Simulation summary

Within DD-RSH-CAM, BeAlF₅ (space group C2/c) is found to have a computed excess of the smallest direct bandgap over the fundamental bandgap at the DD-RSH-CAM level of 0.04 eV.
Within r2SCAN+rVV10, the (112) surface of PbSn3O8 (space group C222) is found to have a surface energy γ of 1.29 J m⁻².
Within r²SCAN, CdInPS (space group Pmm2) is found to have a mass per unit volume of 4.69 g cm⁻³, a decomposition energy ΔE_d (compound minus competing phases) of 60 meV per atom and a crystal binding energy relative to isolated atoms of 2.99 eV per atom.
Na₃Li₈Er₃O₁₀ (space group C2/c) was studied in r²SCAN, where its ΔH_f equals -2.54 eV per atom.
Within PBEsol, the (130) surface of CrB (space group Cmcm) (no spin) is found to have a work function of 5.00 eV. Experiment gives CrB (Cmcm) a work function of 3.03 eV (298 K).
BaC₂O₅ (space group Cm) was studied in HSE06 (remark: without LO-TO splitting), where its highest-frequency Γ mode without LO–TO splitting equals 1748 cm^-1.
Within r²SCAN, K₂C₆(CN) (space group P3m1) is found to have a cell volume per atom of 15.2 Å^3/atom.
TiSn₅O₁₂ (space group P4̄2₁m) was studied in G₀W₀@r2SCAN, where its N_v*K* (electrons, G_0W_0) equals 1, its G0W0 electron effective mass along the lightest direction equals 0.27 m_0, its largest principal electron effective mass (G₀W₀) equals 0.38 m_0, its assured electron Fermi-surface complexity factor N_v*K* at the G₀W₀ level equals 1 and its assured electron density-of-states effective mass (G0W0) equals 0.29 m_0.